Hf3ZrS5Se3 (space group Pm) by LDA → effective mass of electrons 0.44 m0
3R-MoSSe, 2D slab, 1L nanosheet by PBE+D3(BJ) (remark: doubtful) → effective mass of electrons 0.55 m0
Sb2Te3 (space group R-3m), sheet, 2 layers by optB88-vdW → effective mass of electrons 0.09 m0
BiSb5Te9 (space group Cm), 2D slab, 2L by LDA → effective mass of electrons 0.08 m0
Bi2Sb4Se6Te3 (space group C2/m) by r2SCAN+D3(BJ) → effective mass of electrons 0.14 m0
AgAl2CuO4 (space group P-6m2) by vdW-DF-cx → effective mass of electrons 0.64 m0
N2OSiTi (space group Cm) by PBE → effective mass of electrons 1.84 m0
OSb2Te2 (space group C2/m), 2D slab, 1L nanosheet by PBEsol+D3(BJ) → effective mass of electrons 0.78 m0
HfO6Sr2Ti (space group I4/m) by PBE (remark: doubtful) → effective mass of electrons 0.77 m0
BaHfO6PbZr (space group Pmmm) by PBEsol (remark: doubtful) → effective mass of electrons 0.64 m0
MoW3S12 (space group P4) by TPSS → effective mass of electrons 0.38 m0
Mg10ZnCdO12 (space group P-1) by PBE+D3 → effective mass of electrons 0.31 m0